Simulation summary

NiIrAu (P4/nmm) by r²SCAN => number of electrons in occupied 3d states per Ni atom 8.8, centroid of the occupied Ni 3d PDOS (E$_F$ = 0) -1.84 eV, number of electrons in occupied 5d states per Ir atom 7.9, centroid of the occupied Ir 5d PDOS (E$_F$ = 0) -3.71 eV, number of electrons in occupied 5d states per Au atom 9.7, centroid of the occupied Au 5d PDOS (E$_F$ = 0) -4.55 eV
Na$_{15}$Sn$_4$ (No. 220) by r²SCAN => number of electrons in occupied 5s states per Sn atom 1.7, centroid of the occupied Sn 5s PDOS (E$_F$ = 0) -6.40 eV, number of electrons in occupied 5p states per Sn atom 3.9, centroid of the occupied Sn 5p PDOS (E$_F$ = 0) -0.84 eV
Rb$_2$Cu$_2$SeS (No. 38) by r2SCAN+rVV10 => number of electrons in occupied 4p states per Rb atom 6.0, barycentre of the filled part of the Rb 4p band referenced to the valence band edge E$_v$ -11.33 eV, number of electrons in occupied 3d states per Cu atom 9.7, barycentre of the filled part of the Cu 3d band referenced to the valence band edge E$_v$ -2.20 eV, number of electrons in occupied 4p states per Se atom 5.1, barycentre of the filled part of the Se 4p band referenced to the valence band edge E$_v$ -2.51 eV
Ba$_2$OF$_2$ (No. 72) by r²SCAN => number of electrons in occupied 5p states per Ba atom 5.9, barycentre of the filled part of the Ba 5p band referenced to the valence band edge E$_v$ -10.59 eV, number of electrons in occupied 2p states per O atom 5.5, barycentre of the filled part of the O 2p band referenced to the valence band edge E$_v$ -0.25 eV, number of electrons in occupied 2p states per F atom 5.8, barycentre of the filled part of the F 2p band referenced to the valence band edge E$_v$ -3.29 eV
Ni$_7$InSb$_2$ (No. 139) by r²SCAN => number of electrons in occupied 3d states per Ni atom 8.9, centroid of the occupied Ni 3d PDOS (E$_F$ = 0) -1.69 eV, number of electrons in occupied 5s states per In atom 1.3, centroid of the occupied In 5s PDOS (E$_F$ = 0) -6.85 eV, number of electrons in occupied 5p states per In atom 2.5, centroid of the occupied In 5p PDOS (E$_F$ = 0) -3.88 eV
KYCuBr6 (C2) by r2SCAN+U+rVV10 => number of electrons in occupied 3p states per K atom 6.0, barycentre of the filled part of the K 3p band referenced to the valence band edge E$_v$ -11.96 eV, number of electrons in occupied 4d states per Y atom 1.7, number of electrons in occupied 3d states per Cu atom 9.4, barycentre of the filled part of the Cu 3d band referenced to the valence band edge E$_v$ -3.22 eV, number of electrons in occupied 4p states per Br atom 5.5
SrLa4ON4 (I4/m) by r²SCAN => number of electrons in occupied 5d states per La atom 1.5, barycentre of the filled part of the La 5d band referenced to the valence band edge E$_v$ -1.73 eV, number of electrons in occupied 4f states per La atom 0.2, barycentre of the filled part of the La 4f band referenced to the valence band edge E$_v$ -1.10 eV, number of electrons in occupied 2p states per O atom 5.0, barycentre of the filled part of the O 2p band referenced to the valence band edge E$_v$ -2.98 eV
CoNbTe$_2$ (No. 156) by r2SCAN+rVV10 => number of electrons in occupied 5p states per Te atom 4.3, barycentre of the filled part of the Te 5p band referenced to the valence band edge E$_v$ -3.29 eV